Simulation summary

| formula | space group | system | method | calculated E_gap [eV] |
|---|---|---|---|---|
| Magnéli phase W18O49 | - | - | HSE06 | 0.00 |
| Ca2TiGeO6 | I4/m | - | evGW@r2SCAN | 6.19 |
| tetragonal MgPt2Al | P4/mmm | [001] axis strained uniaxially by +0.5% | r2SCAN | 0.00 |
| rhombohedral InIrF6 | R-3 | - | N12-SX | 3.58 |
| hexagonal Nb4GaC2P | P-6m2 | under 4.5 GPa pressure | LDA | 0.00 |
| Ti4CN3 | Cmmm | - | TM | 0.00 |
| PtCu6Ge | P-6m2 | - | HSE06 | 0.00 |
| C5H4N2O3Se2 | P-1 | at 2 GPa | DD-RSH-CAM | 3.97 |